We ran TASK on molybdenum disulfide (space group P-6m2) (+3% biaxial strain in the (0001) plane) and found that its theoretical direct band gap is 1.605 eV.

When 2H-strontium nickelate (+0.8% biaxial strain in the (11-20) plane) is calculated with r2SCAN, the E_strain is 1.178 meV/atom and the mean biaxial stress (tension positive) is 1.967 GPa.

We ran r2SCAN on BaMg2LaFe (space group P4/mmm) (P4/mmm order) and found that its volume is 28.3 Å³ per atom.

When MnFePtNi5 (space group P4/mmm) (on the lattice of MnFeCoNi5) is calculated with PBEsol, the magnetic moment is 1.14 μ_B/atom.

When Cr4Al (space group I4/m) is calculated with r2SCAN, the bulk modulus B is 235 GPa.

When HfV2C (space group Cmcm) is calculated with MACE-MPA-0 (machine-learned potential), the volume is 12.8 Å³ per atom.

When cobalt aluminide (space group R-3m) is calculated with WC, the volume is 12.1 Å³ per atom.

When ordered Sn0.5Ge0.5 (space group P63mc) is calculated with r2SCAN, the volume is 28.7 Å³ per atom.

When Sr2Sc2O5 (space group P4/mmm) (-2.25% biaxial strain in the (100) plane) is calculated with DD-r2SCANH, the theoretical direct band gap is 4.619 eV.

We ran PBEsol on Y2C (space group R-3m) and found that its electronic density of states near the Fermi level (within about 0.2 eV) is 0.932 states/eV per atom, its Fermi velocity averaged over the Fermi surface is 2.288 10⁵ m/s, its G_VRH is 27.26 GPa, its aggregate Young's modulus Y (VRH) is 71.43 GPa, its elastic modulus C11 is 143.6 GPa and its elastic modulus C12 is 51.26 GPa.

When Ba5ZnCd5 (space group Amm2) (+2% biaxial strain in the (001) plane, other dimensions held) is calculated with r2SCAN+SOC, the electronic density of states near the Fermi level (within about 0.4 eV) is 0.881 states/eV per atom.

We ran PBEsol on OsTlCl6 (space group R-3m) and found that its magnetic moment is 0.00 μ_B/atom.

When Mo3Co2NiSi3 (space group P3m1) (-2% uniaxial strain along [1-100]) is calculated with HSE06, the volume is 13.9 Å³ per atom.

When Mg2Y3 (space group P4/mmm) (at 6 GPa) is calculated with HSE12s, the electronic density of states near the Fermi level (within about 0.2 eV) is 0.933 states/eV per atom.

We ran MACE-MPA-0 (machine-learned potential) on ordered Cs0.25Li0.75TaSe3 (space group Im-3) and found that its bulk modulus B is 47 GPa.

When CrB-type LaGa (space group Cmcm) is calculated with vdW-DF3-opt2, the electronic density of states near the Fermi level (within about 0.2 eV) is 1.034 states/eV per atom and the Fermi velocity averaged over the Fermi surface is 2.283 10⁵ m/s.